{"compound": "bare (110) face of tungsten", "system": "reaction Mo(PhEt)2 → C16H19Mo* + H* (by C-H scission; Mo(PhEt)2 = bis(ethylbenzene)molybdenum) at a full inhibitor layer of (dimethylamino)trimethylsilane (bound by SiMe3(NMe2) → SiC5H14N* + ½ H2; 2.0 per nm²), less one molecule per cell,, 1.48 nm² supercell, gas pressure 10 Pa", "method": "transition-state theory on r²SCAN+rVV10", "remark": "not checked against measurements; a structure isn't fully relaxed; with estimated vibrations", "common logarithm of the net per-site reaction rate in s⁻¹ at 150 °C, competition from other reactions ignored": 4.2, "common logarithm of the net per-site reaction rate in s⁻¹ at 250 °C, competition from other reactions ignored": 4.1, "common logarithm of the net per-site reaction rate in s⁻¹ at 350 °C, competition from other reactions ignored": 4.1}
{"compound": "amorphous Al2O3 with 7.2 OH per nm²", "system": "reaction [C4H12NSi]* + Mo(cht)(CO)3 → [C4H12NSi]Mo(cht)(CO)2* + CO (Mo(cht)(CO)3 = tricarbonyl(cycloheptatriene)molybdenum) at a full inhibitor layer of bis(dimethylamino)dimethylsilane (bound by SiMe2(NMe2)2 + H* → SiC4H12N* + C2H7N; 1.8 per nm²), less one molecule per cell,, 1.11 nm² cell", "method": "rev-vdW-DF2//r²SCAN+rVV10", "remark": "not checked against measurements; one patch of a glass that a learned potential made; the slab has a lower form", "ΔE, separated reactants → separated products [eV]": 0.75}
{"compound": "gas-phase reaction SnH3(iBu) → SnH2 + isobutane", "method": "transition-state theory on r²SCAN-D4//PBE0-D3(BJ)", "remark": "not checked against measurements", "log10(k∞/s⁻¹) at 200 °C": -9.1, "log10(k∞/s⁻¹) at 300 °C": -5.2, "log10(k∞/s⁻¹) at 400 °C": -2.4}
{"compound": "polar orthorhombic Pca2_1 phase of HfO2 with 12.5% of its cations replaced by La clustered on neighbouring sites and 3.12% of its O sites vacant for charge compensation", "system": "at zero stress, Hf28La4O62 supercell without domain walls, tensor axes: 1 long axis, 3 along P (P = 0 in fluorite)", "method": "r²SCAN+rVV10", "remark": "not checked against measurements; the polar phase is strongly distorted", "piezoelectric stress constant e31 [C/m2]": -0.53, "piezoelectric stress constant e32 [C/m2]": -1.12, "piezoelectric stress constant e15 [C/m2]": 0.35, "piezoelectric stress constant e24 [C/m2]": 1.34}
{"compound": "Cu_3 cluster on α-cristobalite SiO2(101) (2.4 OSiMe3/nm², 2.4 OH/nm²)", "system": "lowest-energy 2D structure, lying flat", "method": "r²SCAN+rVV10", "remark": "may include a change of the surface itself; an atom lies within the surface; the flat form isn't level", "d_min(Cu-Cu) in the cluster [Å]": 2.25, "shortest distance to a surface H atom [Å]": 1.86, "cluster charge by Bader (QTAIM) partitioning [e]": 0.13, "Hirshfeld net spin population N↑ − N↓ of the cluster [μB]": 0.7, "E_adh (vs. isolated cluster at its as-adsorbed geometry, positive if bound) [eV]": 1.58}
{"compound": "a single Rh adatom at an A step (with a square microfacet), with Ti in every second site of its edge, of Rh(111)", "method": "transition-state theory on PBEsol", "remark": "the same calculation in r2SCAN+rVV10 missed its lab check on barriers; the added element's arrangement is assumed; the prefactor is assumed, and may be tenfold off; only a scale, as the barrier is under 3 kT", "interlayer mass-transport rate per path, exchange mechanism, downward, at 25 °C [s⁻¹]": 7.3e+11, "interlayer mass-transport rate per path, exchange mechanism, downward, at 100 °C [s⁻¹]": 9.1e+11, "interlayer mass-transport rate per path, exchange mechanism, downward, at 250 °C [s⁻¹]": 1.2e+12, "interlayer mass-transport rate per path, exchange mechanism, downward, at 400 °C [s⁻¹]": 1.4e+12}
{"compound": "NTa", "space_group": "P-62m", "system": "H bound to the Ta vacancy, minimum-energy site among the crystallographically distinct Ta positions", "method": "PBEsol on rescaled r²SCAN geometries", "remark": "not checked against measurements", "log10 of the vacancy concentration per host atom required to trap 50% of the H at 100 °C": -17.7, "log10 of the vacancy concentration per host atom required to trap 50% of the H at 400 °C": -10.2, "log10 of the vacancy concentration per host atom required to trap 50% of the H at 800 °C": -6.7}
{"compound": "Si–O bond-breaking reaction of Si(OH)2F-OSiH3 (SiO2 cluster model) in water with NH2OH as the O-nucleophile", "system": "associative pathway, 3 additional explicit waters, etchant concentration 1 mol/L", "method": "PBE0-D3(BJ)/SMD//B3LYP-D4", "remark": "this method missed its lab check", "ΔGRC relative to isolated reactants (T = 25 °C) [kJ mol⁻¹]": 5.6, "free energy of the Si–O bond-forming transition state TS1 relative to the isolated reactants at 25 °C [kJ mol⁻¹]": 36.5, "G(first intermediate, adduct) − G(separated reactants) at 25 °C [kJ mol⁻¹]": 15.3, "TS2 free energy referenced to the free reactants (H-transfer step, T = 25 °C) [kJ mol⁻¹]": 68.2, "relative free energy at 25 °C of the adduct formed as the second intermediate, with the sum of the isolated reactants set to zero [kJ mol⁻¹]": 69.6, "free energy of the third transition state (Si-O bond breaking) with respect to the isolated reactants at 25 °C [kJ mol⁻¹]": 79.9}
{"compound": "amorphous oxide with a metal composition of In:Ga:Zn = 5:1:6", "system": "Ga atom (neighbours O at 1.77, 1.82 and 1.83 Å; H at 1.67 Å; nearest metal Zn at 2.86 Å; 1.67 Å from the defect) at an O vacancy holding one H (charge -1; as H on metal; the missing O was bonded to 1 In, 1 Ga and 2 Zn; nearest metals Zn at 1.9 Å, Ga at 1.9 Å, In at 2.2 Å, Zn at 2.3 Å and Zn at 3.4 Å)", "method": "r²SCAN", "remark": "such values missed their lab check; a learned potential made the glass; it may ionize in a larger cell; metals trap two of the electrons, and in HSE06 such forms are almost never as stable as charge +1", "C_Q(⁷¹Ga) [MHz]": 25.8, "asymmetry ηQ of the quadrupole coupling tensor": 0.43}
{"compound": "Os", "space_group": "P63/mmc", "method": "RPBE", "remark": "not checked against measurements", "ρλ along the a axis at constant λ [×10⁻¹⁶ Ω m²]": 6.60, "c-axis ρ₀λ figure of merit in the constant-mean-free-path approximation [×10⁻¹⁶ Ω m²]": 4.43, "orientation-averaged ρ₀λ figure of merit in the constant-mean-free-path approximation [×10⁻¹⁶ Ω m²]": 5.67}
{"compound": "coherent epitaxial film of Al0.25Ga0.75N on the (0001) surface of GaN", "system": "Ga atom (bonded to 3 N at 1.88 Å; 2.0 Å from the defect's centre; 3.5 Å into the GaN from the interface at the N face (000-1) of GaN) at interstitial H (charge +1; 5.4 Å into the GaN from the interface at the N face (000-1) of GaN) in a stack", "method": "HSE06 ΔSCF", "remark": "atoms' shifts narrowly missed their lab check; one small model of the interface; the alloy is an ordered stand-in", "defect-induced shift in the Ga 2p binding energy of the same atom [eV]": 1.15}
{"compound": "H/Ge(111) at a coverage of one H on every top-layer Ge atom", "system": "etch step (*Ge)3GeH + HCl(g) → (*Ge)2GeHCl + *GeH (HCl breaking the Ge-Ge back bond), A_cell = 1.25 nm²", "method": "r²SCAN+rVV10", "Ge-Cl distance at the transition state (a bond that the reaction forms) [Å]": 3.01, "Ge-H distance at the transition state (a bond that the reaction forms) [Å]": 1.75, "scissile Cl–H bond length in the transition structure [Å]": 2.07, "TS bond distance of the Ge–Ge bond cleaved in the reaction [Å]": 2.95, "lower limit of the transition-state imaginary vibrational frequency [cm^-1]": 359}
{"compound": "Al2BaSi2", "space_group": "Pnma", "system": "r²SCAN meta-GGA geometry, axes labelled c, a, b from longest to shortest", "method": "r²SCAN + SOC", "remark": "its Fermi surface is small, so slight doping could change this greatly", "ρλ along the a axis at constant λ [×10⁻¹⁶ Ω m²]": 215, "ρλ along the b axis at constant λ [×10⁻¹⁶ Ω m²]": 111, "c-axis ρ₀λ figure of merit in the constant-mean-free-path approximation [×10⁻¹⁶ Ω m²]": 423, "ρλ product (constant mean free path, from the direction-averaged conductivity) [×10⁻¹⁶ Ω m²]": 188}
{"compound": "GaInO4Zn", "space_group": "P2/m", "system": "Mg-vacancy pair (Mg_Zn–Vac_Zn), Ga and Zn ordered in rows, charge -1, spin 1/2, about C1 symmetry, nucleus: Ga with 4 O at 1.82 to 1.89 Å, 2.39 Å from the atom with the most spin", "method": "HSE", "remark": "this charge is never the stable one; the isotropic part lacks core polarization", "A_iso(⁶⁹Ga) [MHz]": -56.8, "b(⁶⁹Ga) (axial hf term, A∥ = a + 2b) [MHz]": 1.10}
{"compound": "Rh + Ba system (two neutral atoms in free space)", "system": "pair potential normalized to the Coulomb repulsion of the bare nuclei, lowest electronic state obtained", "method": "scalar-relativistic r²SCAN", "remark": "not checked against measurements", "screening function χ at an internuclear separation of 0.8 Å": 0.0149, "screening function χ at an internuclear separation of 0.9 Å": 0.0106, "screening function χ at an internuclear separation of 1 Å": 0.00732, "screening function χ at an internuclear separation of 1.1 Å": 0.00496, "screening function χ at an internuclear separation of 1.2 Å": 0.00331, "screening function χ at an internuclear separation of 1.3 Å": 0.00218}
{"compound": "Ge2Sc", "space_group": "Cmcm", "method": "r²SCAN", "remark": "not checked against measurements", "SF, summed over both spins [Å⁻²]": 23.8, "vF (Fermi-surface average) [×10⁵ m/s]": 8.22, "g(EF), electronic density of states per atom at the Fermi level [states/(eV atom)]": 0.366}
{"compound": "adsorbate-free Mo (110) facet", "system": "surface Mo atom (bonded to 10 Mo, and to Cl of the adsorbate; level with the adsorbate-free surface's top heavy atom; one of 6 alike) beside reacted GaCl3 (split into Ga (on Mo) and 3 × Cl (on Mo)), adsorbate coverage of 0.89 per nm²", "method": "r²SCAN ΔSCF on r²SCAN+rVV10 geometries", "remark": "its lab check passed, but had no case like this; other products may be lower", "Mo 3d5/2 core-level binding energy relative to EF (calibrated against one experimental peak) [eV]": 227.74, "molybdenum 3d5/2 core-electron binding energy shift (ΔCEBE) from the same level in the substrate [eV]": -0.15, "initial-state contribution to the Mo 3d5/2 core-level shift relative to the substrate peak [eV]": -0.02, "final-state term of ΔEB(Mo 3d5/2) relative to the substrate peak [eV]": -0.13}
{"compound": "C2H2* on Cu(111)", "method": "optB88-vdW//rev-vdW-DF2", "remark": "the same calculation in rev-vdW-DF2 missed its lab check on binding energies", "harmonic Gibbs free energy of adsorption at 10 Pa and 200 °C [eV]": -0.12, "harmonic Gibbs free energy of adsorption at 10 Pa and 300 °C [eV]": 0.13, "harmonic Gibbs free energy of adsorption at 10 Pa and 400 °C [eV]": 0.39}
{"compound": "beta-Ga2O3", "system": "interstitial N (N_i), total magnetization (μB): 0 for q = +3, 1 for q = +2, metastable minimum for q = +3", "method": "DD-r²SCAN", "remark": "the same atoms are lower as another defect; the host also self-traps holes; such barriers missed their lab check, and real ones can be far lower", "ΔEb for hole capture, q = +2 (classical, from potential energy curves along the configuration coordinate) [eV]": 0.00, "hole capture barrier from Marcus theory (initial charge state +2) [eV]": 0.00}
{"compound": "Si(100)-(2×1) slab fully Cl-capped at the dimers, one Cl per dimer atom", "system": "etch step Cl2(g) → Cl (held as an anion, near the surface but with no covalent bond to it) + Cl (on the site's own Si and its neighbour Si), with the surface's Si-Si (the named bond) parted (the first reaction of Cl2 near the Si-Si dimer bond of (*Ge)2(*SiCl)SiCl; Ge in place of two of the site's Si neighbours), 1.18 nm² slab cell", "method": "RPBE//r²SCAN+rVV10", "remark": "r2SCAN+rVV10 missed its lab check on barriers; another bond may react more easily", "intrinsic barrier from the adsorbed state [eV]": 1.16, "apparent activation barrier relative to the separated reactants [eV]": 1.27, "activation energy of the reverse reaction [eV]": 0.44, "overall barrier (largest rise from any state to a later one) [eV]": 1.27}
{"compound": "m-HfO2", "system": "Si-Y pair (Si_Hf–Y_Hf), charge -1, C1 symmetry, local vibrational mode: the highest of 3, mainly a stretch of O-Si", "method": "r²SCAN", "remark": "its lab check passed, but had no case like this; the structure may be metastable in r2SCAN", "change in harmonic wavenumber when the defect's silicon-28 atom is replaced by silicon-30 [cm^-1]": -11.0, "harmonic wavenumber shift Δν for ¹⁸O-for-¹⁶O substitution at one oxygen atom 1.63 Å from the defect's silicon [cm^-1]": -34.7}
{"compound": "sinoite (N2OSi2)", "system": "N-O pair (N_O–O_N), C1-symmetric defect with net charge -2", "method": "r²SCAN", "remark": "the structure may be metastable in r2SCAN", "mean separation of the defect's oxygen atom from 2 neighbouring silicon atoms [Å]": 1.790, "net integrated spin magnetization [μB]": 0}
{"compound": "CH3CH(CH2)CH3/Al3Ti(110) adlayer system with Al termination", "system": "slab cell with a surface area of 1.4 nm²", "method": "RPBE//rev-vdW-DF2", "remark": "not checked against measurements; at best metastable in rev-vdW-DF2; may be far too high, as forms that rebuild the surface were set aside", "average formation energy per adsorbate at a coverage of 6.4 nm⁻², relative to gas-phase CH4 and H2 [eV]": 5.03}
{"compound": "hydrogen loss from adsorbed C2H2 (C2H2* → CHC* + H*) on the Ni/Si-terminated NiSi(010) slab with bulk axes b < a < c", "method": "harmonic transition-state theory on rev-vdW-DF2", "remark": "this method missed its lab check on barriers", "log₁₀ of the forward rate constant kf (s⁻¹) at 200 °C": -0.6, "log₁₀ of the forward rate constant kf (s⁻¹) at 300 °C": 1.9, "log₁₀ of the forward rate constant kf (s⁻¹) at 400 °C": 3.6, "300 °C reverse rate constant per site at unit coverages, log10(k/s⁻¹)": 6.3, "log10 of the reactive sticking coefficient at 300 °C": 0.0}
{"compound": "tetragonal (P42/nmc) HfO2 with Si on 6.25% of the cation sites", "system": "clamped to the polar phase's (001) plane at -3% biaxial strain, in its own lowest orientation, one quasi-random Hf30Si2O64 cell", "method": "LDA", "remark": "the same calculation in r2SCAN+rVV10 missed its lab check; the tetragonal cell is distorted, and is tetragonal only on average", "total energy difference with respect to the Pca2_1 ferroelectric film [meV per formula unit]": -43.6}
{"compound": "polar orthorhombic (Pca21) Hf0.5Zr0.5O2 with S on 6.25% of the anion sites", "system": "fully relaxed, single Hf16Zr16O60S4 SQS", "method": "r²SCAN+rVV10", "effective coordination number around Hf": 6.5, "average bond length lav of Hf [Å]": 2.145, "effective coordination number around Zr": 6.4, "average bond length lav of Zr [Å]": 2.156, "effective coordination number around O": 3.4, "average bond length lav of O [Å]": 2.143}
{"compound": "gaseous Ta(NtBu)H3", "system": "name: (tert-butylimido)trihydridotantalum", "method": "r²SCAN-D4//ωB97X-D3(BJ)", "remark": "not checked against measurements", "vertical ionization energy [eV]": 9.28, "adiabatic ionisation potential (AIP) for forming the rearranged cation [eV]": 8.05, "E(neutral) − E(anion) with both at the neutral equilibrium geometry [eV]": 0.51, "adiabatic electron affinity EA_ad [eV]": 0.73, "first VDE of the corresponding monoanion [eV]": 1.09}
{"compound": "step in which adsorbed CH3C(CH)C(CH2)CH2 and adsorbed O react to give adsorbed CH3C(C)C(CH2)CH2 and adsorbed OH on Ru(10-15)", "method": "harmonic transition-state theory on optB88-vdW//rev-vdW-DF2", "remark": "the same calculation in rev-vdW-DF2 missed its lab check on barriers", "log10 of the forward rate constant in s⁻¹ at 200 °C, per site at unit coverages": 3.3, "log10 of the forward rate constant in s⁻¹ at 300 °C, per site at unit coverages": 5.0, "log10 of the forward rate constant in s⁻¹ at 400 °C, per site at unit coverages": 6.3, "300 °C reverse rate constant per site at unit coverages, log10(k/s⁻¹)": 2.3}
{"compound": "1L α-In2Se3", "system": "biaxial strain ε = -4%, relaxation started from a polar configuration, tetrahedrally coordinated metal below and octahedrally coordinated metal above", "method": "HSE06 on r²SCAN+rVV10 geometries", "remark": "not checked against measurements; another form is lower than the polar one", "calculated Eg [eV]": 1.58}
{"compound": "amorphous In-Zn oxide (In:Zn = 1:3)", "system": "O atom (bonded to 4 Zn; 3.59 Å from the defect) at an O vacancy holding one H (charge +1; as H on metal; the missing O was bonded to 1 In and 3 Zn; nearest metals Zn at 1.9 Å, Zn at 2.0 Å, In at 2.3 Å, Zn at 2.4 Å and Zn at 3.1 Å)", "method": "r²SCAN", "remark": "not checked against measurements; a learned potential made the glass; without the cell's charged background, about 0.2 eV higher per unit of positive charge; with the core hole its sign may differ", "ΔEB(O 1s, initial state) with respect to the pristine-film O average [eV]": -0.21, "initial-state O 1s core-level binding energy shift relative to the same atom in the defect-free structure [eV]": 0.15}
{"compound": "Al/Rh-terminated RhAl(110) with one Rh atom 0.2 Å below the surface replaced by In", "system": "relaxed In position: off-site", "method": "RPBE on rescaled rev-vdW-DF2 geometries", "remark": "the same calculation in rev-vdW-DF2 missed its lab check on pure metals", "substitutional incorporation energy (In source: gaseous InH3 minus 3/2 H2, Rh sink: crystalline Rh) [eV]": -0.69, "segregation energy relative to the equivalent site 4.3 Å below the surface (negative if this site is favored) [eV]": -2.93}
{"compound": "Si2V", "space_group": "P6222", "system": "(10-10)-oriented surface, outer planes as cut: V/Si2/Si/V2 at depths of 0.0/0.6/1.3/2.0 Å", "method": "optB88-vdW//rev-vdW-DF2", "remark": "not checked against measurements", "electron work function [eV]": 4.07, "experiment": "Si2V (P6222): work function 3.2 eV (298 K)"}